DFT results

- Ir (iridium) [Fm-3m], isolated 0.67 nm thick (111) slab, 3 atomic planes, ordered array of 7.8 H adatoms per nm² on the upper surface: RPBE on rescaled r2SCAN geometries (remark: this method missed its lab check on elements' work functions) average work function of the top and bottom surfaces 5.25 eV
- hydroxylated α-cristobalite SiO<sub>2</sub>(101) (single silanols, 4.9 OH/nm²), N atom (bonded to 2 C and Ga) of intact adsorbed Ga(NMe2)3, surface coverage 0.61 nm⁻²: HSE06 ΔSCF on r2SCAN+rVV10 geometries (remark: its lab check passed, but had no case like this; at best metastable, as a reacted form is lower) N 1s XPS peak position on a binding-energy scale zeroed at the adsorbate-free surface's vacuum level and calibrated with one measured line 403.70 eV
- SiH2Cl adsorbed on Co/Si-terminated CoSi(100): optB88-vdW//rev-vdW-DF2 (remark: the same calculation in rev-vdW-DF2 missed its lab check) formation energy relative to SiH<sub>4</sub>(g), HCl(g) and H<sub>2</sub>(g) -2.12 eV
- N occupying the oxygen site in amorphous 3:2:1 In-Ga-Zn oxide, in place of O that had bonds to Ga (1.89 Å), Zn (1.94 Å) and In (2.18 and 2.49 Å), n-type limit (E<sub>F</sub> at CBM), ½N<sub>2</sub> and ½O<sub>2</sub> reservoirs: DD-PBE0 (remark: a learned potential made the glass; not checked against measurements, and a related check on crystals missed; one site in one model) energy of formation for charge state +1 6.14 eV, energy of formation for charge state -1 3.49 eV
- isolated neutral Cl–Ga diatomic system, lowest-energy spin-unrestricted solution found: scalar-relativistic r2SCAN expectation value of the total spin-squared operator S² at r = 0.5 Å 2.01, expectation value of the total spin-squared operator S² at r = 0.6 Å 2.00, expectation value of the total spin-squared operator S² at r = 0.7 Å 0.00, expectation value of the total spin-squared operator S² at r = 0.8 Å 0.00, expectation value of the total spin-squared operator S² at r = 0.9 Å 0.00, expectation value of the total spin-squared operator S² at r = 1 Å 0.00
- an extra Li atom in amorphous SiO2, charge +1, mean over cells: DD-PBE0 on r2SCAN geometries (remark: the same calculation in r2SCAN missed its lab check; a learned potential made the glass) ΔE‡ for 10 Å migration from the lowest-energy site 0.62 eV
- WO2 adsorbed on W(110): rev-vdW-DF2 change in zero-point vibrational energy (ZPVE) upon adsorption 0.03 eV, Bader charge on the adsorbate (net) -1.19 e, work function change upon adsorption at one adsorbate per 1.14 nm² -0.01 eV, highest harmonic vibrational frequency of the adsorbate 645 cm-1
- HCl on clean monoclinic ZrO<sub>2</sub>(001), coverage 0.93 per nm², reacted: split into Cl (on Zr) and H (on O), 1 Cl-H bond opened: rev-vdW-DF2//r2SCAN+rVV10 (remark: not checked against measurements; the surface is metastable, as it has a lower form) E<sub>ads</sub> for reactive adsorption from the gas phase (negative if exothermic) -2.57 eV
- [FeCl<sub>2</sub>(H<sub>2</sub>O)<sub>4</sub>](aq) ⇌ [FeCl<sub>2</sub>(OH)(H<sub>2</sub>O)]⁻(aq) + 2 H<sub>2</sub>O + H⁺(aq): r2SCAN-D4/SMD//B3LYP-D4 with no outer waters and a literature proton hydration energy (remark: the same calculation in ωB97M-V/SMD missed its lab check; the method's mean absolute error on like measurements is 4.0 log units) acid ionization constant (pK_a) at 25 °C 6.8
- V_O defect in amorphous Ga-Zn oxide, Ga/Zn = 5/1, model 8 (174 atoms/cell): DD-PBE0 (remark: a learned potential made the glass; not checked against measurements) E<sub>CBM</sub> − ε(+2/0), each charge state in its own ground-state site 0.73 eV
- a Si dangling bond (backed by two Si and one Ge) near the interface of HfO2/SiO2 on Si0.75Ge0.25(001) strained to Si, 0.4 Å into the Si0.75Ge0.25 from interface 1, the upper (001) face of Si0.75Ge0.25 against SiO2, total charge 0, reaction: Si-H → bare Si + H on a nearby anion: RPBE (remark: one path at one site in one model; the same calculation in HSE06 missed its lab check) E<sub>a</sub> (forward) 2.47 eV, E<sub>TS</sub> − E<sub>FS</sub> 0.42 eV, energy of the final state relative to the initial state 2.05 eV
- amorphous SiOₓ with x = 1.5 (modelled as Si44O66), reaction Si-Si + NH3 → Si-NH2 + H-Si of one molecule with one Si-Si bond, at one 2.42 Å bond picked for a low transition state, with the attacked Si bonded to 2 O and 2 Si, and the leaving Si to 2 O and 2 Si at angles of 101°, 105° and 125° to the bond, in the product: r2SCAN+rVV10 (remark: the glass is a bond-switching model) net Bader charge of the silicon atom under attack 2.39 e, net Bader charge on the departing Si 2.19 e, Bader charge q of the N from the incoming molecule -1.65 e, Bader charge on the transferred H atom -0.67 e